According to HSE06+D3, BiSb5Se4S2Te3 (space group P1) has an energy of mixing from Bi6Se4S2Te3 and Sb6Se4S2Te3 in the P-1 structure of -0.102 meV/atom.
According to vdW-DF-C09, Bi4Sb2Se4S2Te3 (space group P-1, #2) (remark: doubtful: it includes the strain energy of another functional's geometry) has an energy of mixing from Bi6Se4S2Te3 and Sb6Se4S2Te3 in the P-1 structure of -4.475 meV/atom.